DFT results

* FeIn2Th4RuAs2O10 in P-4m2, No. 115: r2SCANh energy of formation -2.82 eV per atom
* CoHf2Se6 in R-3m, No. 166: r2SCAN+rVV10 energy of formation -0.97 eV per atom
* Tl2MoO6 in Pbca: r2SCAN energy of formation -1.36 eV per atom
* Sc4AlN5 in P3m1: r2SCAN energy of formation -2.03 eV per atom
* Au2Ga3Al in Pn-3m, No. 224: r2SCAN energy of formation -0.28 eV per atom
* Sc2CHF in P3m1, No. 156: r2SCAN+D4 energy of formation -1.73 eV per atom
* HgThSe4 in C2/m, No. 12: r2SCAN+rVV10 energy of formation -1.07 eV per atom
* CaY2Fe3C6 in Amm2, No. 38: r2SCAN energy of formation -0.20 eV per atom
* Ca2NiAg in P2/m, No. 10: r2SCAN energy of formation -0.17 eV per atom
* La3ZrN4 in C2/m, No. 12: r2SCAN energy of formation -1.62 eV per atom
* Ti4O3N2 in P3, No. 143: r2SCAN energy of formation -2.57 eV per atom
* VAu5BeSb3 in Cm: r2SCAN+rVV10 energy of formation -0.07 eV per atom
* copper(II) sulfide (CuS) in R-3m, No. 166: r2SCAN+rVV10 energy of formation -0.28 eV per atom [lab value: CuS (P63/mmc): formation enthalpy -54 kJ/mol, or -0.28 eV/atom (298 K)]
* Sr8Se5S2 in I4/mmm, No. 139: r2SCANh energy of formation -2.24 eV per atom
* AgAuTe in I4_122, No. 98: r2SCAN+rVV10 energy of formation -0.03 eV per atom
* Ga2Te in C2/m, No. 12: r2SCAN+rVV10 energy of formation -0.25 eV per atom
* SrTiNb2N5 in P2_1/m, No. 11: r2SCAN energy of formation -1.38 eV per atom
* LaYHfSe5 in P2_1/c, No. 14: r2SCAN+rVV10 energy of formation -2.00 eV per atom
* HfP2Se7 in Fmmm, No. 69: r2SCAN+rVV10 energy of formation -0.26 eV per atom
* Mg3FeRu3Sb2TeO20 in Cmm2, No. 35: r2SCAN energy of formation -1.63 eV per atom
* Sr5As2O2 in Ima2, No. 46: r2SCAN energy of formation -2.06 eV per atom
* scandium oxide (Sc2O3) in I4/m, No. 87, spin polarization neglected: r2SCAN energy of formation -3.63 eV per atom [lab value: Sc2O3 (cubic, Ia-3): formation enthalpy -1909 kJ/mol, or -3.957 eV/atom]
* Ni3NbO6 in C2, No. 5: r2SCAN+U energy of formation -1.67 eV per atom
* IrSiO4 in P1, No. 1: r2SCAN energy of formation -1.91 eV per atom
* VNiC in P-3, No. 147: r2SCAN energy of formation -0.29 eV per atom
* KSiB3 in R-3m, No. 166: r2SCAN energy of formation -0.10 eV per atom
* Hf4TiC5 in I4/m, No. 87: r2SCAN energy of formation -1.03 eV per atom
* Y2TaS5 in P-1, No. 2: r2SCAN+rVV10 energy of formation -1.92 eV per atom
* Sc2RhO5 in Pmn2_1, No. 31: r2SCAN energy of formation -2.69 eV per atom
* ZrRu2O7 in Pnna, No. 52: r2SCAN+rVV10 energy of formation -1.82 eV per atom
* OsSbSe in P2_1, No. 4: r2SCAN+rVV10 energy of formation -0.21 eV per atom
* Hf2Mn4Ga3C3 in Cmcm, No. 63: r2SCAN energy of formation -0.41 eV per atom